First-principles data

ωB97M-V/SMD//B3LYP-D4 gives Hf–O bond cleavage in Hf(OH)3-OHf(OH)3 (a cluster model of HfO2) by H2O2 in aqueous solution with the reagent's O–O bond left intact (extra explicit waters: 3, etchant: 1 M, path: new group binds to the metal first) (remark: this method missed its lab check; in ωB97M-V/SMD it lies below a neighboring minimum, so is no barrier from that side; includes the metal's uptake of water; the metal may hold too few waters; forms with a further bridge, which can be much lower, were left out) a relative free energy of the second transition structure (H transfer) at 25 °C, with the sum of the isolated reactants set to zero of -107.2 kJ/mol and a free energy of the H-transfer transition state TS3 relative to the isolated reactants at 25 °C of -126.0 kJ/mol. r2SCAN meta-GGA predicts that Se incorporated on the O sublattice in monoclinic zirconia (3-fold Zr-coordinated O site, mean distance 2.09 Å, total magnetic moment 0 μB for q = +8 and 1 μB for q = +7) (remark: it has rearranged away from the named sites; one charge is never the lowest (negative U); an unsure charge correction; this method missed its lab check) has a (7+/8+) charge transition level above the VBM of 0.13 eV and a (7+/8+) charge transition level below the CBM of 4.02 eV. HSE06 hybrid DFT gives a pair made of P incorporated on the Si sublattice and B incorporated on the Si sublattice in zircon-type hafnium silicate (charge +1, spin 1/2, about Cs symmetry, nucleus: Hf with 8 O at 2.07 to 2.34 Å, 3.91 Å from the atom with the most spin) (remark: the isotropic part lacks core polarization) a principal component of A(¹⁷⁷Hf) with the smallest absolute value of -2.35 MHz, an intermediate-magnitude principal value of the ¹⁷⁷Hf hyperfine tensor of -3.01 MHz and a principal component of A(¹⁷⁷Hf) with the largest absolute value of -3.09 MHz. HSE06 hybrid DFT gives a Si atom (bonded to 1 O at 1.65 Å and 3 Si at 2.37 to 2.49 Å; 1.3 Å from the defect's centre; 0.4 Å into the Si from the Si/SiO2 interface at the channel's upper face) at an O vacancy (charge 0; 0.1 Å into the amorphous SiO2 from the Si/SiO2 interface at the channel's upper face) in a stack of (001) silicon with Hf0.5Zr0.5O2 over an interlayer of SiO2 (remark: one small model of the interface) a ground-state IAO charge of Si of 0.56 e. optB88-vdW//rev-vdW-DF2 predicts that Rh(acac)3 adsorbed on Rh(211) precovered with 1.1 acac per nm² (1.78 nm² cell, acac: acetylacetonate) (remark: the same calculation in rev-vdW-DF2 missed its lab check on clean surfaces) has an adsorbate binding energy (negative = attractive) of -2.95 eV and a shift in adsorption energy vs. the clean surface (positive if weaker) of 0.03 eV. HSE06 on r2SCAN geometries gives an O atom (bonded to 1 In and 3 Zn at 1.94 to 2.22 Å) in amorphous In-Zn oxide (In:Zn = 1:2) (defect-free, quenched sample 7) (remark: such values missed their lab check; a learned potential made the glass) a ¹⁷O C_Q of 3.97 MHz. HSE06-D3(BJ)//r2SCAN+rVV10 with a ωB97M-V cluster correction gives the reaction N-H* + InEt3 → N-InEt2* + C2H6 (first ligand exchange) on β-Si3N4(0001) with 6.0 NH2 and 6.0 NH per nm² (1.50 nm² cell) (remark: r2SCAN+rVV10 missed its lab check on barriers) an activation energy E_a measured from the adsorbed state of 1.51 eV, an E_TS relative to the separated reactants of 0.20 eV, a reverse barrier from the adsorbed products of 1.54 eV and a maximum rise in energy from any state to a later one on the full reaction and desorption profile of 1.51 eV. r2SCAN molecular dynamics gives one impact of a neutral 50 eV Ar atom on Mo(110), with half a layer of O in threefold hollows (2×1) (incident along the normal, on a line that passes 0.97 Å from Mo 0.1 Å below the top and 1.70 Å from Mo at the top, slab at 0 K, depths below the host's highest atom, negative above it) (remark: one trajectory, not a mean) a slab kinetic energy at 23 fs of 5.72 eV, a slab kinetic energy at 32.4 fs of 23.71 eV, a slab kinetic energy at 60 fs of 22.18 eV, a slab kinetic energy at 73.2 fs of 21.52 eV, a slab kinetic energy at 86.1 fs of 17.72 eV and a slab kinetic energy at 111.7 fs of 10.61 eV. RPBE on r2SCAN geometries predicts that vacancy-mediated migration of Rh in ruthenium aluminide (Pm-3m) (Ru-substitutional, in a pair with V_Ru, rich limits at Δμ_i = 0 or zero vacancy formation energy, whichever is reached first, without other compounds) (remark: the same calculation in r2SCAN missed its lab check; diffusion in real samples may be far faster) has a diffusion activation energy at the equilibrium vacancy concentration under Ru-rich conditions of 3.66 eV and a diffusion activation energy at the equilibrium vacancy concentration under Al-rich conditions of 2.39 eV. DD-RSH-CAM gives interstitial As in orthorhombic antimony selenide (Pnma) (remark: a lower state may be missing; this method missed its lab check) a (+/3+) charge transition level above the VBM of 0.69 eV, a (+/3+) charge transition level below the CBM of 0.68 eV, a (-/+) charge transition level above the VBM of 0.84 eV and a (-/+) charge transition level below the CBM of 0.53 eV. harmonic transition-state theory on optB88-vdW//rev-vdW-DF2 gives the reaction Ru(acac)2(CO)2* → Ru(CH3C(O)CHC(CH2)O)(acac)(CO)2* + H* on Ru(10-15) precovered with 4.1 CH3 per nm² (1.69 nm² cell, acac: acetylacetonate) (remark: the same calculation in rev-vdW-DF2 missed its lab check on clean surfaces' barriers; may be too fast, as any rise to the separated fragments isn't counted) a log10 of the forward rate coefficient in s⁻¹ at 200 °C of 6.3, a log10 of the forward rate coefficient in s⁻¹ at 300 °C of 7.3 and a log10 of the forward rate coefficient in s⁻¹ at 400 °C of 8.0. HSE06 on r2SCAN geometries predicts that an O atom (bonded to 3 Ga at 1.80 to 1.89 Å) in amorphous Ga2O3 (defect-free, quenched sample 7) (remark: such values missed their lab check; a learned potential made the glass) has a ¹⁷O C_Q of 6.93 MHz. rev-vdW-DF2 predicts that Si2Cl6 adsorbed on the CO-precovered Si-terminated NiSi2(111) surface (5.2 CO/nm²) (surface cell area 1.15 nm²) (remark: this method missed its lab check on clean surfaces) has an adsorbate binding energy (negative = attractive) of -0.61 eV and a shift in adsorption energy vs. the clean surface (positive if weaker) of -0.12 eV. r2SCAN + harmonic transition-state theory predicts that an N vacancy in the near-interface region of Si3N4 on polar-face Al0.25Ga0.75N (5.3 Å into the amorphous Si3N4 from interface 2, the N face, (000-1), of Al0.25Ga0.75N against Si3N4, total charge +2, reaction: H in the N vacancy → the vacancy + H on a nearby anion) (remark: one path at one site in one model; a route with other bond changes is lower; only H's modes are counted; no tunnelling; not checked against measurements) has a forward H/D kinetic isotope effect at 125 °C of 2.0 and a forward H/D kinetic isotope effect at 400 °C of 1.6. HSE06 hybrid DFT gives extra N atom at an interstitial site near the SiO2/Si3N4 interface (1.1 Å into the amorphous SiO2 from interface 2, bonded to 1 N + 1 Si at charge +1, bonded to 3 Si at charge -3, Fermi level at the VBM of amorphous Si3N4, against N2 molecules) (remark: one site in one model; not checked against measurements) an E_f (q = 0) of 3.54 eV and an E_f (q = -1) of 4.06 eV. optB88-vdW//rev-vdW-DF2 predicts that the reaction Cu(hfac)(vtms)* → Cu(CF3C(O)CC(CF3)O)(vtms)* + H* on Al-terminated θ-CuAl2(001) precovered with 1.6 CH3CH(CH2)CH3 per nm² (1.83 nm² cell, hfac: hexafluoroacetylacetonate, vtms: vinyltrimethylsilane, SiC5H12) (remark: the same calculation in rev-vdW-DF2 missed its lab check on clean surfaces' barriers; the layer has a lower arrangement that the search missed) has an activation energy (E_a) relative to the adsorbed reactant state of 2.47 eV and a transition-state energy relative to the gas-phase reactant of -1.62 eV. HSE06 hybrid DFT predicts that C on O's site next to interstitial Cu in alpha-quartz SiO2 (P3221) (in its lowest form at each charge) (remark: the supercell may bias an open shell's anisotropy; not checked against measurements) has a change in defect formation energy at -1.5% volumetric strain under hydrostatic deformation, charge state 0 of 83 meV, a change in defect formation energy at +1.5% volumetric strain under hydrostatic deformation, charge state 0 of -78 meV, an E_form(ε_biax = -2%) − E_form(ε_biax = 0), (001) plane, q = 0 of 229 meV, an E_form(ε_biax = +2%) − E_form(ε_biax = 0), (001) plane, q = 0 of -196 meV, a strain-induced shift in formation energy for the lowest-energy defect orientation, uniaxial stress along [100], -1% strain, q = 0 of 42 meV and a strain-induced shift in formation energy for the lowest-energy defect orientation, uniaxial stress along [100], +1% strain, q = 0 of -67 meV. r2SCAN+rVV10 predicts that the reaction Ta-N + NH3 → Ta-NH2 + H-N of one molecule with one Ta-N bond in Ta3N5 in the amorphous state (single representative site, r(Ta–N) = 2.04 Å, 6 N on the attacked Ta, 4 Ta on the leaving N, angles to the bond 99°/112°/127°) (remark: a learned potential made the glass; other bonds change too) has a ΔZPE of the pre-reaction complex (vs. free molecule + bare glass) of 0.16 eV. B3LYP-D4/C-PCM predicts that the cleavage of the Si–C bond in Si(OH)F2-CH2SiH3 (model cluster for SiC or SiCO) by aqueous NH2O⁻ (associative pathway, 3 additional explicit waters, etchant concentration 1 mol/L) (remark: this method missed its lab check) has a ΔG(lower → upper point) at T = 25 °C using the barrier-determining pair from ωB97M-V of 132.7 kJ/mol. r2SCAN+rVV10 on rescaled r2SCAN geometries predicts that interstitial O in niobium nitride (P-6m2) (most favorable position, O surrounded by 3 Nb and 6 N atoms, with respect to O in gaseous O2) (remark: not checked against measurements) has a solution energy without ZPE correction of 0.08 eV and an energy of dissolution (r2SCAN ZPVE included) of 0.15 eV. rev-vdW-DF2 predicts that an isolated Sn atom adsorbed on the bare (10-10) facet of wurtzite ZnO (adsorbed without reacting with the surface) (remark: the same calculation in r2SCAN+rVV10 missed its lab check; rests on an intact structure that is metastable against reacting with the surface; the program warned about an electronic state) has an adatom adsorption energy vs. free atom, sign chosen so that positive means bound of 2.56 eV. rev-vdW-DF2 predicts that EtCp adsorbed on Ir(100) (remark: this method missed its lab check) has a ΔE_form (ref. CH4(g) and H2(g)) of 3.88 eV. r2SCAN meta-GGA gives a Zn atom (bonded to 4 O; 3.19 Å from the defect) at interstitial H (charge -1; as H on metal; nearest metals Ga at 1.7 Å, In at 1.9 Å, Zn at 2.8 Å, Zn at 2.9 Å and Zn at 3.2 Å) in amorphous 1:1:2 indium-gallium-zinc oxide (remark: not checked against measurements; a learned potential made the glass; usually not the lowest form at this charge; without the cell's charged background, about 0.2 eV higher per unit of positive charge; with the core hole its sign may differ) a Zn 1s XPS binding energy shift (initial-state approximation) referenced to the mean of all Zn sites in the defect-free film of 0.03 eV and an initial-state ΔBE(Zn 1s) vs. the same atom without the defect of -0.20 eV. r2SCAN with HSE06 band edges predicts that interstitial Pd in inverse spinel zinc orthostannate (P4122) (remark: a further charge may be stable; a lower state may be missing) has a most positive stable charge of 4 e and a lowest thermodynamically stable charge state of 0.00 e. HSE06 on r2SCAN geometries gives an In atom (bonded to 6 O at 2.07 to 2.36 Å) (the higher in coupling of 2 such) in amorphous 2:3:1 indium-gallium-zinc oxide (melt-quench model no. 6, without defects) (remark: such values missed their lab check, which had only other elements; a learned potential made the glass; the sign means little, as η is near 1) a ¹¹⁵In quadrupolar coupling constant C_Q of -243 MHz. r2SCAN meta-GGA gives an O atom (bonded to 1 In and 2 Ga; 2.79 Å from the defect) at interstitial H (charge -1; as a hydroxyl; nearest metals Ga at 2.4 Å, In at 2.6 Å, Ga at 2.6 Å, Ga at 2.9 Å and In at 3.2 Å) in non-crystalline In-Ga oxide of metal composition In:Ga = 1:5 (remark: not checked against measurements; a learned potential made the glass; metals trap two of the electrons, and in HSE06 such forms are almost never as stable as charge +1; includes a lasting rearrangement of the glass; without the cell's charged background, about 0.2 eV higher per unit of positive charge; with the core hole its sign may differ) an O 1s XPS binding energy shift (initial-state approximation) referenced to the mean of all O sites in the defect-free film of 0.02 eV and an initial-state ΔBE(O 1s) vs. the same atom without the defect of 0.19 eV. PBEsol on HSE06 geometries predicts that a pair made of Se at a substitutional site and N at a substitutional site in diamond cubic silicon (charge 0, spin 1/2, about C3v symmetry, nucleus: Se with 3 Si at 2.42 to 2.43 Å, part of the defect, 2.42 Å from the atom with the most spin) (remark: the cell is far too small for this state; sensitive to the k-mesh) has a local spin population from Voronoi analysis of 0.026 electrons. r2SCAN+rVV10 predicts that the removal of one surface atom as CCl(g) on diamond(100)-(2×1), with one H on each dimer atom, after replacing 11.9 H per nm² by Cl (1.01 nm² surface cell) (remark: not checked against measurements; an upper bound) has a ΔE_rem (minimum over sites found, any ligands supplied by the surface) of 7.00 eV. r2SCAN meta-GGA gives La on Hf's site next to W on Hf's site in HfZrO4 (Pc) (polar orthorhombic phase, Hf and Zr in alternate (001) planes, charge +1, atom: Zr with 7 O at 2.01 to 2.30 Å, 3.5 Å from the defect) a ground-state partial charge on zirconium from Bader analysis of 2.68 e and a Zr Bader charge variation ΔQ with respect to the perfect lattice of 0.01 e. G0W0@ωB97X-D3(BJ)//ωB97X-D3(BJ) predicts that gaseous Al(OMe)2 (name: dimethoxoaluminium) (remark: not checked against measurements) has a negative of the energy of occupied level 7 relative to vacuum, counted from the highest, degenerate levels grouped of 15.5 eV, a negative of the energy of occupied level 8 relative to vacuum, counted from the highest, degenerate levels grouped of 15.8 eV, a negative of the energy of occupied level 9 relative to vacuum, counted from the highest, degenerate levels grouped of 15.9 eV, a negative of the energy of occupied level 10 relative to vacuum, counted from the highest, degenerate levels grouped of 16.5 eV, a negative of the energy of occupied level 11 relative to vacuum, counted from the highest, degenerate levels grouped of 22.2 eV and a negative of the energy of occupied level 12 relative to vacuum, counted from the highest, degenerate levels grouped of 30.4 eV. PBE0-D3(BJ)/SMD//B3LYP-D4 gives HF/H3PO4 cleavage of the Si-O bond in Si(OH)2F-OH in water (1 M pre-complexed etchant, +3 explicit H2O, associative route) (remark: this method missed its lab check; in ωB97M-V/SMD it lies below a neighboring minimum, so is no barrier from that side) a relative free energy of the second transition structure (H transfer) at 25 °C, with the sum of the isolated reactants set to zero of 20.9 kJ/mol. r2SCAN meta-GGA gives an In atom (with a share of the trapped electrons; neighbours O at 2.07, 2.18, 2.28 and 2.38 Å; nearest metal Ga at 2.72 Å; 1.48 Å from the defect) at an O vacancy holding one H (charge -1; as H on metal; the missing O was bonded to 1 In and 3 Ga; nearest metals In at 1.5 Å, Ga at 1.7 Å, Ga at 2.1 Å, Ga at 2.7 Å and Ga at 3.0 Å) in non-crystalline In-Ga oxide of metal composition In:Ga = 1:1 (remark: not checked against measurements; a learned potential made the glass; metals trap two of the electrons, and in HSE06 such forms are almost never as stable as charge +1; includes a lasting rearrangement of the glass; without the cell's charged background, about 0.2 eV higher per unit of positive charge; with the core hole its sign may differ) an In 1s XPS binding energy shift (initial-state approximation) referenced to the mean of all In sites in the defect-free film of -0.07 eV and an initial-state ΔBE(In 1s) vs. the same atom without the defect of -0.24 eV.